Compound & Symmetry & measured & Functional & Remark & Result \\
\hline
Th$_2$TiN$_4$ & Cmce & - & r2SCAN shifted to the HSE06 gap & - & long-wavelength index of refraction 3.15; clamped-ion dielectric permittivity ε(∞) 9.93; RI at 589 nm 3.35; long-wavelength birefringence 0.238; refractive-index anisotropy at 589 nm 0.097; optical absorption edge at 1 μm⁻¹ (direct transitions only) 1.20 eV \\
C2H8BrN & C2/c & - & r2SCAN+rVV10 shifted to the HSE06 gap & - & long-wavelength index of refraction 1.61; clamped-ion dielectric permittivity ε(∞) 2.58; RI at 589 nm 1.62; long-wavelength birefringence 0.024; refractive-index anisotropy at 589 nm 0.026; Abbe number (ν$_d$) 45 \\
Ba$_3$Si$_2$B$_6$O$_{16}$ & P$\bar{1}$ & - & r2SCAN shifted to the HSE06 gap & - & long-wavelength index of refraction 1.68; clamped-ion dielectric permittivity ε(∞) 2.82; RI at 589 nm 1.69; long-wavelength birefringence 0.024; refractive-index anisotropy at 589 nm 0.025; Abbe number (ν$_d$) 79 \\
SrInSe$_2$ & P1 & - & r2SCAN+rVV10 shifted to the HSE06 gap & - & long-wavelength index of refraction 2.49; clamped-ion dielectric permittivity ε(∞) 6.20; RI at 589 nm 2.83; long-wavelength birefringence 0.108; refractive-index anisotropy at 589 nm 0.280; optical absorption edge at 1 μm⁻¹ (direct transitions only) 1.81 eV \\
Na$_2$PaCl$_6$ & P4$_2$/mnm & - & r2SCAN+rVV10 shifted to the HSE06 gap & - & long-wavelength index of refraction 1.64; clamped-ion dielectric permittivity ε(∞) 2.70; RI at 589 nm 1.66; long-wavelength birefringence 0.019; refractive-index anisotropy at 589 nm 0.020; Abbe number (ν$_d$) 46 \\
YAg$_5$Cl$_8$ & I$\bar{4}$ & - & r2SCAN shifted to the HSE06 gap & - & long-wavelength index of refraction 1.99; clamped-ion dielectric permittivity ε(∞) 3.97; RI at 589 nm 2.04; long-wavelength birefringence 0.014; refractive-index anisotropy at 589 nm 0.016; Abbe number (ν$_d$) 29 \\
Ra$_2$BiTaO$_6$ & R$\bar{3}$ & - & r2SCAN shifted to the HSE06 gap+SOC & - & long-wavelength index of refraction 2.25; clamped-ion dielectric permittivity ε(∞) 5.04; RI at 589 nm 2.34; long-wavelength birefringence 0.003; refractive-index anisotropy at 589 nm 0.002; Abbe number (ν$_d$) 15 \\
C$_7$H$_{12}$Cl$_3$NO$_4$ & P$\bar{1}$ & - & r2SCAN+rVV10 shifted to the HSE06 gap & - & long-wavelength index of refraction 1.62; clamped-ion dielectric permittivity ε(∞) 2.62; RI at 589 nm 1.64; long-wavelength birefringence 0.097; refractive-index anisotropy at 589 nm 0.103; Abbe number (ν$_d$) 58 \\
MgAs$_2$ & P2$_1$/c & - & r2SCAN+rVV10 shifted to the HSE06 gap & - & long-wavelength index of refraction 2.85; clamped-ion dielectric permittivity ε(∞) 8.10; RI at 589 nm 3.18; long-wavelength birefringence 0.165; refractive-index anisotropy at 589 nm 0.219; optical absorption edge at 1 μm⁻¹ (direct transitions only) 1.22 eV \\
gallium(III) oxide & P6$_3$/mmc & Ga2O3 (β, C2/m): refractive index = 1.95 (at 800 nm, approximate, anisotropy very small), electronic permittivity = 3.53 & r2SCAN shifted to the HSE06 gap & - & long-wavelength index of refraction 1.91; clamped-ion dielectric permittivity ε(∞) 3.63; RI at 589 nm 1.94; long-wavelength birefringence 0.049; refractive-index anisotropy at 589 nm 0.044; Abbe number (ν$_d$) 39 \\
TbHoCl$_3$ & C2/m & - & r2SCAN+rVV10 shifted to the HSE06 gap & - & long-wavelength index of refraction 2.69; clamped-ion dielectric permittivity ε(∞) 7.21; RI at 589 nm 2.75; long-wavelength birefringence 0.205; refractive-index anisotropy at 589 nm 1.939; optical absorption edge at 1 μm⁻¹ (direct transitions only) 1.40 eV \\
Rb$_2$Mg$_3$F$_8$ & C2/m & - & r2SCAN shifted to the HSE06 gap & - & long-wavelength index of refraction 1.37; clamped-ion dielectric permittivity ε(∞) 1.87; RI at 589 nm 1.37; long-wavelength birefringence 0.003; refractive-index anisotropy at 589 nm 0.003; Abbe number (ν$_d$) 110 \\
Ge$_2$Ta$_2$O$_7$ & Cmc2$_1$ & - & r2SCAN shifted to the HSE06 gap & - & long-wavelength index of refraction 2.25; clamped-ion dielectric permittivity ε(∞) 5.04; RI at 589 nm 2.33; long-wavelength birefringence 0.038; refractive-index anisotropy at 589 nm 0.044; Abbe number (ν$_d$) 21 \\
NaMgInBr$_6$ & P$\bar{3}$1c & - & r2SCAN+rVV10 shifted to the HSE06 gap & - & long-wavelength index of refraction 1.88; clamped-ion dielectric permittivity ε(∞) 3.53; RI at 589 nm 1.93; long-wavelength birefringence 0.024; refractive-index anisotropy at 589 nm 0.028; Abbe number (ν$_d$) 25 \\
Ba2(C3O3N3)(OCN) & P-1 & - & r2SCAN shifted to the HSE06 gap & - & long-wavelength index of refraction 1.79; clamped-ion dielectric permittivity ε(∞) 3.21; RI at 589 nm 1.82; long-wavelength birefringence 0.353; refractive-index anisotropy at 589 nm 0.379; Abbe number (ν$_d$) 38 \\
KRhHF$_6$ & P1 & - & r2SCAN shifted to the HSE06 gap & - & long-wavelength index of refraction 1.61; clamped-ion dielectric permittivity ε(∞) 2.59; RI at 589 nm 1.68; long-wavelength birefringence 0.138; refractive-index anisotropy at 589 nm 0.179; optical absorption edge at 1 μm⁻¹ (direct transitions only) 2.39 eV \\
Cs$_2$TiSe$_2$S & P$\bar{1}$ & - & r2SCAN+rVV10 shifted to the HSE06 gap & - & long-wavelength index of refraction 2.07; clamped-ion dielectric permittivity ε(∞) 4.28; RI at 589 nm 2.23; long-wavelength birefringence 0.239; refractive-index anisotropy at 589 nm 0.313; optical absorption edge at 1 μm⁻¹ (direct transitions only) 2.32 eV \\
KAc$_2$Cl$_7$ & R$\bar{3}$m & - & r2SCAN+rVV10 shifted to the HSE06 gap & - & long-wavelength index of refraction 1.72; clamped-ion dielectric permittivity ε(∞) 2.97; RI at 589 nm 1.75; long-wavelength birefringence 0.023; refractive-index anisotropy at 589 nm 0.026; Abbe number (ν$_d$) 44 \\
half-Heusler TmPtSb & - & - & r2SCAN shifted to the HSE06 gap & 4f levels left out & long-wavelength index of refraction 4.06; clamped-ion dielectric permittivity ε(∞) 16.5; RI at 589 nm 4.66; optical absorption edge at 1 μm⁻¹ (direct transitions only) 0.66 eV; calculated absorption onset energy minus bandgap 0.05 eV; optical absorption edge at 10 μm⁻¹ (direct transitions only) 1.47 eV \\
Ce2PoO2 & I4/mmm & - & r2SCAN shifted to the HSE06 gap & - & long-wavelength index of refraction 2.47; clamped-ion dielectric permittivity ε(∞) 6.09; RI at 589 nm 2.65; long-wavelength birefringence 0.120; refractive-index anisotropy at 589 nm 0.118; optical absorption edge at 1 μm⁻¹ (direct transitions only) 2.48 eV \\
LiMnIn$_2$Br$_5$ & Cmc2$_1$ & - & r2SCAN+U+rVV10 shifted to the HSE06 gap & - & long-wavelength index of refraction 2.19; clamped-ion dielectric permittivity ε(∞) 4.79; RI at 589 nm 2.34; long-wavelength birefringence 0.051; refractive-index anisotropy at 589 nm 0.103; optical absorption edge at 1 μm⁻¹ (direct transitions only) 2.69 eV \\
C$_{13}$H$_{12}$O$_5$ & P2$_1$ & - & r2SCAN+rVV10 shifted to the HSE06 gap & - & long-wavelength index of refraction 1.71; clamped-ion dielectric permittivity ε(∞) 2.93; RI at 589 nm 1.75; long-wavelength birefringence 0.044; refractive-index anisotropy at 589 nm 0.052; Abbe number (ν$_d$) 29 \\
RbLaPtO3 & C2/m & - & r2SCAN shifted to the HSE06 gap & - & long-wavelength index of refraction 2.16; clamped-ion dielectric permittivity ε(∞) 4.65; RI at 589 nm 2.24; long-wavelength birefringence 0.188; refractive-index anisotropy at 589 nm 0.238; optical absorption edge at 1 μm⁻¹ (direct transitions only) 3.59 eV \\
C15H12BF4N3O & P-1 & - & r2SCAN+rVV10 shifted to the HSE06 gap & - & long-wavelength index of refraction 1.86; clamped-ion dielectric permittivity ε(∞) 3.45; RI at 589 nm 1.97; long-wavelength birefringence 0.579; refractive-index anisotropy at 589 nm 0.714; Abbe number (ν$_d$) 7.6 \\
yttrium oxyiodide & P4/nmm & - & r2SCAN+rVV10 shifted to the HSE06 gap & - & long-wavelength index of refraction 2.12; clamped-ion dielectric permittivity ε(∞) 4.51; RI at 589 nm 2.18; long-wavelength birefringence 0.119; refractive-index anisotropy at 589 nm 0.134; Abbe number (ν$_d$) 26 \\
Ag1 F6 Ir1 Rb1 & #5 & - & r2SCAN shifted to the HSE06 gap & - & long-wavelength index of refraction 1.57; clamped-ion dielectric permittivity ε(∞) 2.46; RI at 589 nm 1.83; long-wavelength birefringence 0.137; refractive-index anisotropy at 589 nm 0.488; optical absorption edge at 1 μm⁻¹ (direct transitions only) 2.15 eV \\
Rb$_3$NpSe$_4$ & P2/c & - & r2SCAN+rVV10 shifted to the HSE06 gap & - & long-wavelength index of refraction 2.71; clamped-ion dielectric permittivity ε(∞) 7.36; RI at 589 nm 1.93; long-wavelength birefringence 0.762; refractive-index anisotropy at 589 nm 0.596; optical absorption edge at 1 μm⁻¹ (direct transitions only) 1.07 eV \\
NaMnGeF$_5$ & C2/c & - & r2SCAN+U shifted to the HSE06 gap & - & long-wavelength index of refraction 1.55; clamped-ion dielectric permittivity ε(∞) 2.39; RI at 589 nm 1.57; long-wavelength birefringence 0.037; refractive-index anisotropy at 589 nm 0.045; Abbe number (ν$_d$) 31 \\
calcium chromate(V) & C2 & - & r2SCAN+U shifted to the HSE06 gap & - & long-wavelength index of refraction 2.09; clamped-ion dielectric permittivity ε(∞) 4.38; RI at 589 nm 2.34; long-wavelength birefringence 0.095; refractive-index anisotropy at 589 nm 0.217; optical absorption edge at 1 μm⁻¹ (direct transitions only) 2.33 eV \\
CsMgAlH$_6$ & Imma & - & r2SCAN shifted to the HSE06 gap & - & long-wavelength index of refraction 1.86; clamped-ion dielectric permittivity ε(∞) 3.46; RI at 589 nm 1.91; long-wavelength birefringence 0.017; refractive-index anisotropy at 589 nm 0.018; Abbe number (ν$_d$) 25 \\
C4H7ON & P-1 & - & r2SCAN+rVV10 shifted to the HSE06 gap & - & long-wavelength index of refraction 1.63; clamped-ion dielectric permittivity ε(∞) 2.64; RI at 589 nm 1.64; long-wavelength birefringence 0.193; refractive-index anisotropy at 589 nm 0.208; Abbe number (ν$_d$) 56 \\
Li$_2$PaTe$_3$ & C2/m & - & r2SCAN+rVV10 shifted to the HSE06 gap & - & long-wavelength index of refraction 2.63; clamped-ion dielectric permittivity ε(∞) 6.90; RI at 589 nm 2.83; long-wavelength birefringence 0.081; refractive-index anisotropy at 589 nm 0.087; optical absorption edge at 1 μm⁻¹ (direct transitions only) 1.99 eV \\